First-principles data

With r2SCAN, we obtain for Al3Pd2Ca (11-20) [P6/mmm] (outermost layer half a plane of Al, subsurface Al and, on the other side, outermost layer half a plane of Al, subsurface Ca3Pd2Al) a mean surface excess energy per unit area of 1.37 J/m² and a mean tensile surface stress τ (in-plane average) of 1.2 N/m.

With r²SCAN with HSE06 band edges, we obtain for the Mo_Re defect in ReLi5O6 [C2/m] an unpaired electron number in the q = +3 state of 0.00, an unpaired electron number in the q = +1 state of 0.00, an unpaired electron number in the q = 0 state of 1 and an unpaired electron number in the q = -1 state of 0.00.

Calculations on a configurationally random alloy of Fe2Mn0.5V0.5Al [I4mm] with r2SCAN yield a formation energy of -0.15 eV atom⁻¹.

With r²SCAN with HSE06 band edges, we obtain for the Ca_La defect in NiMgLa2O6 [R-3] an E_ZPL (electron capture, initial charge 0) of 2.29 eV, a reorganisation energy λ for electron capture by a centre of charge 0 of 0.58 eV, a mean phonon energy Eph for capture of an electron by the 0 charge state of 51 meV, a lower bound on the electron–phonon coupling strength (Huang–Rhys S) for electron capture at defect charge 0 of 11.3, a classical barrier for nonradiative electron capture in the 0 charge state of 1.28 eV and a PL peak position for radiative electron capture by the 0 charge state of 1.72 eV.